crystal & symmetry & theory & formation energy [eV per atom] & lab value \\
\hline
InAs & Pbam & r2SCAN+rVV10 & -0.33 & InAs (F-43m): formation enthalpy -58.6 kJ/mol (298 K) \\
titanyl bromide (TiOBr$_{2}$) & Imm2, No. 44 & HSE06+D3 & -1.89 & - \\
Ba$_{2}$O$_{6}$SiTe & P2$_{1}$2$_{1}$2$_{1}$, No. 19 & HSE06 & -2.51 & - \\
1T-cobalt ditelluride & - & r2SCAN+rVV10 & -0.17 & CoTe2 (Pnnm): formation enthalpy -19.5 kcal/mol (measured at 603-723 K, corrected to 298 K with estimated heat capacity change, emf cell) \\
Hf$_{3}$S$_{12}$Sn$_{5}$ & Pm, No. 6 & r2SCAN+rVV10 & -1.10 & - \\
CaKO$_{8}$ReW & I-4, No. 82 & r²SCAN & -2.44 & - \\
Na2PdH6 & Fm-3m & HSEsol & -0.27 & - \\
Tm2CdO2Cl4 & P-4m2 & r2SCAN+D4 & -2.77 & - \\